Calculations on wurtzite-stannite Cu2MgSiS4 with r2SCAN yield a highest polar longitudinal frequency of 547 cm-1.

With r2SCAN, we obtain for BaMoO3(SeO3) (P21/c, No. 14) a highest polar longitudinal frequency of 919 cm-1.

Calculations on KAgNpS3 (Cmcm, No. 63) with r2SCAN and HSE06 yield a highest polar longitudinal frequency of 293 cm-1.

With r2SCAN and r2SCAN+rVV10, we obtain for SrBi2O4 (C2/m, No. 12) a highest polar longitudinal frequency of 688 cm-1.

Calculations on C10H24CdCl2N4S2 (P-1, No. 2) with r2SCAN and r2SCAN+rVV10 yield a highest polar longitudinal frequency of 3368 cm-1.

Calculations on TaS3 (P21/m) with r2SCAN and r2SCAN+rVV10 yield a highest polar longitudinal frequency of 393 cm-1.

Calculations on FeCl3 (P312, No. 149) with r2SCAN+U+rVV10 and HSE06 yield a highest polar longitudinal frequency of 346 cm-1.

With r2SCAN, we obtain for YCuO3 (Pnma, No. 62) a highest polar longitudinal frequency of 667 cm-1.

Calculations on FeInAlF6 (C2, No. 5) with r2SCAN+U and HSE06 yield a highest polar longitudinal frequency of 644 cm-1.

With r2SCAN, we obtain for Al17O21N3 (P1, No. 1) a highest polar longitudinal frequency of 984 cm-1.

Calculations on Ho2O2S (P-3m1, No. 164) with r2SCAN yield a highest polar longitudinal frequency of 563 cm-1.

Calculations on FeRhNbO6 (P42nm, No. 102) with PBEsol+U yield a highest polar longitudinal frequency of 763 cm-1.

With r2SCAN, we obtain for Li3Sc(BO3)2 (P21/c, No. 14) a highest polar longitudinal frequency of 1413 cm-1.

With r2SCAN, we obtain for LiYSiO4 (P21/c, No. 14) a highest polar longitudinal frequency of 1036 cm-1.

Calculations on CsAs3O8 (C2/c, No. 15) with r2SCAN yield a highest polar longitudinal frequency of 895 cm-1.

With r2SCAN, we obtain for scheelite-type AgTcO4 (I41/a) a highest polar longitudinal frequency of 918 cm-1.

With r2SCAN+U and HSE06, we obtain for ZnFe(CO3)2 (P-1, No. 2) a highest polar longitudinal frequency of 1584 cm-1.

With r2SCAN+U and HSE06, we obtain for 12R-Cs2NaCrF6 a highest polar longitudinal frequency of 572 cm-1.

With r2SCAN and r2SCAN+rVV10, we obtain for CaMg2Sb2 (P-3m1, No. 164) a highest polar longitudinal frequency of 265 cm-1.

Calculations on B20 RuSi with r2SCAN yield a highest polar longitudinal frequency of 466 cm-1.

Calculations on AlSiTe (R-3m) with r2SCAN and r2SCAN+rVV10 yield a highest polar longitudinal frequency of 450 cm-1.

Calculations on K4SiO4 (P21/c, No. 14) with r2SCAN yield a highest polar longitudinal frequency of 919 cm-1.

Calculations on Mg2VN3 (Cmc21, No. 36) with r2SCAN yield a highest polar longitudinal frequency of 928 cm-1.

Calculations on Na2AgAs (Cmcm, No. 63) with r2SCAN yield a highest polar longitudinal frequency of 255 cm-1.

Calculations on BeBr2 (Ibam, No. 72) with r2SCAN and r2SCAN+rVV10 yield a highest polar longitudinal frequency of 561 cm-1.

With r2SCAN+U and HSE06, we obtain for FeAs2O6 (C2/m, No. 12) a highest polar longitudinal frequency of 777 cm-1.

With r2SCAN+U and HSE06, we obtain for Ba2MnNbO6 (I4/mmm, No. 139) a highest polar longitudinal frequency of 735 cm-1.

With r2SCAN and r2SCAN+rVV10, we obtain for BS (P-3m1) a highest polar longitudinal frequency of 707 cm-1.

With r2SCAN and r2SCAN+rVV10, we obtain for Li2B2O4(OH)4 (P21/c, No. 14) a highest polar longitudinal frequency of 3593 cm-1.

With r2SCAN and r2SCAN+rVV10, we obtain for AgScTe2 (P-3m1, No. 164) a highest polar longitudinal frequency of 250 cm-1.

With r2SCAN, we obtain for Zr4O5N2 (I4cm, No. 108) a highest polar longitudinal frequency of 749 cm-1.

Calculations on K2Ga3 (I4/mmm) with r2SCAN yield a highest polar longitudinal frequency of 200 cm-1.